{"formula": "polar orthorhombic (Pca21) Hf0.5Zr0.5O2 with Sr on 6.25% of the cation sites and compensating vacancies on 3.12% of the O sites", "case": "stress-free, one quasi-random Hf15Zr15Sr2O62 cell, single domain, axis 1 the long one and 3 along the polarization as counted from fluorite", "xc": "HSE06", "remark": "not checked against measurements", "stress-form piezoelectric constant (e33) [C/m²]": -1.22, "stress-form piezoelectric constant (e31) [C/m²]": -1.48, "stress-form piezoelectric constant (e32) [C/m²]": -1.76, "stress-form piezoelectric constant (e15) [C/m²]": -0.45, "stress-form piezoelectric constant (e24) [C/m²]": 0.44}
{"formula": "wurtzite AlN with In on 8.33% of the cation sites", "case": "stress-free, one quasi-random Al44In4N48 cell, single domain", "xc": "r2SCAN", "remark": "not checked against measurements", "stress-form piezoelectric constant (e33) [C/m²]": 1.39, "stress-form piezoelectric constant (e31) [C/m²]": -0.57, "stress-form piezoelectric constant (e15) [C/m²]": -0.32, "effective thin-film piezoelectric coefficient e31,f [C/m²]": -0.97}
{"formula": "polar orthorhombic ZrO₂ (space group Pca2_1) with 3.12% of the cations replaced by La and 3.12% by Ta", "case": "fully relaxed (zero stress), one Zr₃₀LaTaO₆₄ SQS realization, single ferroelectric domain, Voigt axes 1 ∥ long lattice vector and 3 ∥ P counted from fluorite", "xc": "HSE06", "remark": "not checked against measurements", "stress-form piezoelectric constant (e33) [C/m²]": -1.54, "stress-form piezoelectric constant (e31) [C/m²]": -2.33, "stress-form piezoelectric constant (e32) [C/m²]": -1.80, "stress-form piezoelectric constant (e15) [C/m²]": -0.35, "stress-form piezoelectric constant (e24) [C/m²]": 0.67}
{"formula": "wurtzite GaN with Sr on 4.17% of the cation sites and Si on 4.17% of the cation sites", "case": "stress-free, one quasi-random Ga44Sr2Si2N48 cell, single domain", "xc": "PBEsol", "remark": "not checked against measurements", "stress-form piezoelectric constant (e33) [C/m²]": 0.73, "stress-form piezoelectric constant (e31) [C/m²]": -0.39, "stress-form piezoelectric constant (e15) [C/m²]": -0.32, "effective thin-film piezoelectric coefficient e31,f [C/m²]": -0.59}
{"formula": "Pca2₁ ZrO₂ with Ce on 6.25% of cation sites, the dopants filling neighbouring cation planes one after another along b", "case": "σ = 0, Zr₃₀Ce₂O₆₄ simulation cell, monodomain, direction 1 = longest axis, direction 3 = +P defined from the fluorite structure", "xc": "LDA", "remark": "not checked against measurements", "stress-form piezoelectric constant (e33) [C/m²]": -2.03, "stress-form piezoelectric constant (e31) [C/m²]": -1.15, "stress-form piezoelectric constant (e32) [C/m²]": -1.76, "stress-form piezoelectric constant (e15) [C/m²]": -0.14, "stress-form piezoelectric constant (e24) [C/m²]": 0.78}
{"formula": "AlN (wurtzite), Gd content 16.7% of cation sites", "case": "(0001) film, biaxial strain ε = -3%, one Al₄₀Gd₈N₄₈ quasirandom cell, no domain walls", "xc": "LDA", "remark": "not checked against measurements", "stress-form piezoelectric constant (e33) [C/m²]": 1.11, "stress-form piezoelectric constant (e31) [C/m²]": -0.80, "stress-form piezoelectric constant (e15) [C/m²]": -0.70, "effective thin-film piezoelectric coefficient e31,f [C/m²]": -1.21}
{"formula": "wurtzite-type GaN with calcium substituted on 8.33% and hafnium on 8.33% of the cation sites", "case": "unstressed single-domain crystal, disorder represented by a single Ga₄₀Ca₄Hf₄N₄₈ quasirandom cell", "xc": "r2SCAN+rVV10", "remark": "not checked against measurements", "stress-form piezoelectric constant (e33) [C/m²]": 1.13, "stress-form piezoelectric constant (e31) [C/m²]": -0.47, "stress-form piezoelectric constant (e15) [C/m²]": -0.32, "effective thin-film piezoelectric coefficient e31,f [C/m²]": -0.88}
{"formula": "wurtzite GaN with Gd on 16.7% of the cation sites", "case": "stress-free, one quasi-random Ga40Gd8N48 cell, single domain", "xc": "r2SCAN+rVV10", "remark": "not checked against measurements", "stress-form piezoelectric constant (e33) [C/m²]": 1.20, "stress-form piezoelectric constant (e31) [C/m²]": -0.56, "stress-form piezoelectric constant (e15) [C/m²]": -0.36, "effective thin-film piezoelectric coefficient e31,f [C/m²]": -1.03}
{"formula": "polar orthorhombic (Pca21) Hf₀.₅Zr₀.₅O₂ with Al on 6.25% of the cation sites and compensating vacancies on 1.56% of the O sites", "case": "(001) layer strained biaxially by +1%, random alloy modelled by a single Hf₁₅Zr₁₅Al₂O₆₃ SQS, no domain walls, long axis as 1 and polarization direction as 3, fluorite taken as the nonpolar reference", "xc": "PBEsol", "remark": "not checked against measurements", "stress-form piezoelectric constant (e33) [C/m²]": -1.48, "stress-form piezoelectric constant (e31) [C/m²]": -1.95, "stress-form piezoelectric constant (e32) [C/m²]": -1.59, "stress-form piezoelectric constant (e15) [C/m²]": -0.37, "stress-form piezoelectric constant (e24) [C/m²]": 0.94}
{"formula": "orthorhombic (oIII, Pca2_1) ZrO₂ with 3.12% of its oxygen sites left vacant without charge compensation", "case": "(111) thin film biaxially strained by -2%, Zr₃₂O₆₂ simulation cell, single-domain state, x_1 along the long axis, x_3 along P measured from fluorite", "xc": "PBEsol", "remark": "not checked against measurements", "stress-form piezoelectric constant (e33) [C/m²]": -2.54, "stress-form piezoelectric constant (e31) [C/m²]": -1.10, "stress-form piezoelectric constant (e32) [C/m²]": -1.90, "stress-form piezoelectric constant (e15) [C/m²]": -0.14, "stress-form piezoelectric constant (e24) [C/m²]": 0.79}
{"formula": "Al₀.₆₇Sc₀.₃₃N (wurtzite), Lu content 16.7% of cation sites", "case": "unstressed single-domain crystal, disorder represented by a single Al₂₄Sc₁₆Lu₈N₄₈ quasirandom cell", "xc": "LDA", "remark": "not checked against measurements", "stress-form piezoelectric constant (e33) [C/m²]": 3.78, "stress-form piezoelectric constant (e31) [C/m²]": -0.97, "stress-form piezoelectric constant (e15) [C/m²]": -0.16, "effective thin-film piezoelectric coefficient e31,f [C/m²]": -4.95}
{"formula": "wurtzite-type GaN with calcium substituted on 8.33% and silicon on 8.33% of the cation sites", "case": "(0001) film, biaxial strain ε = +2%, one Ga₄₀Ca₄Si₄N₄₈ quasirandom cell, no domain walls", "xc": "r2SCAN+rVV10", "remark": "not checked against measurements", "stress-form piezoelectric constant (e33) [C/m²]": 1.12, "stress-form piezoelectric constant (e31) [C/m²]": -0.23, "stress-form piezoelectric constant (e15) [C/m²]": -0.21, "effective thin-film piezoelectric coefficient e31,f [C/m²]": -0.59}
{"formula": "polar orthorhombic (Pca21) ZrO₂ with Be on 6.25% of the cation sites and compensating vacancies on 3.12% of the O sites", "case": "fully relaxed (zero stress), one Zr₃₀Be₂O₆₂ SQS realization, single ferroelectric domain, Voigt axes 1 ∥ long lattice vector and 3 ∥ P counted from fluorite", "xc": "HSE06", "remark": "not checked against measurements", "stress-form piezoelectric constant (e33) [C/m²]": -0.78, "stress-form piezoelectric constant (e31) [C/m²]": -1.49, "stress-form piezoelectric constant (e32) [C/m²]": -1.23, "stress-form piezoelectric constant (e15) [C/m²]": -0.23, "stress-form piezoelectric constant (e24) [C/m²]": 0.51}
{"formula": "wurtzite-type AlN with strontium substituted on 12.5% and titanium on 12.5% of the cation sites", "case": "unstressed single-domain crystal, disorder represented by a single Al₃₆Sr₆Ti₆N₄₈ quasirandom cell", "xc": "r2SCAN+rVV10", "remark": "not checked against measurements", "stress-form piezoelectric constant (e33) [C/m²]": 1.27, "stress-form piezoelectric constant (e31) [C/m²]": -0.44, "stress-form piezoelectric constant (e15) [C/m²]": -0.33, "effective thin-film piezoelectric coefficient e31,f [C/m²]": -0.93}
{"formula": "ZrO₂ (polar orthorhombic, Pca2_1) co-doped with Al on 6.25% and Sc on 6.25% of cation sites, with charge-compensating vacancies on 3.12% of the O sublattice", "case": "fully relaxed (zero stress), one Zr₂₈Al₂Sc₂O₆₂ SQS realization, single ferroelectric domain, Voigt axes 1 ∥ long lattice vector and 3 ∥ P counted from fluorite", "xc": "r2SCAN+rVV10", "remark": "not checked against measurements; a more distorted form of the stress-free polar phase is lower", "stress-form piezoelectric constant (e33) [C/m²]": -2.08, "stress-form piezoelectric constant (e31) [C/m²]": -0.17, "stress-form piezoelectric constant (e32) [C/m²]": -1.65, "stress-form piezoelectric constant (e15) [C/m²]": 0.05, "stress-form piezoelectric constant (e24) [C/m²]": 0.92}
{"formula": "wurtzite-type AlN with zinc substituted on 16.7% and zirconium on 16.7% of the cation sites", "case": "(0001) film, biaxial strain ε = -1%, one Al₃₂Zn₈Zr₈N₄₈ quasirandom cell, no domain walls", "xc": "LDA", "remark": "not checked against measurements", "stress-form piezoelectric constant (e33) [C/m²]": 2.02, "stress-form piezoelectric constant (e31) [C/m²]": -0.80, "stress-form piezoelectric constant (e15) [C/m²]": -0.45, "effective thin-film piezoelectric coefficient e31,f [C/m²]": -1.76}